Q: What does r2SCAN+rVV10 give for RbKAg2Se2 (P4mm)?
A: The mean electron mass is 0.18 m_e.

Q: What does HSE give for rhombohedral radium calcium selenide (RaCaSe$_2$) (R$\bar{3}$m, no. 166)?
A: The lowest optical phonon at the zone centre (negative if imaginary) is 79.73 cm⁻¹.

Q: What does r²SCAN give for tetragonal rubidium magnesium antimonide (RbMgSb) (P4/nmm, no. 129) (at 1.5 GPa) (remark: without LO-TO splitting)?
A: The top optical phonon is 272 cm-1.

Q: What does mBEEF give for orthorhombic calcium nickel phosphide (Ca$_2$NiP) (Amm2, no. 38)?
A: The energy of formation is -0.7 eV/atom.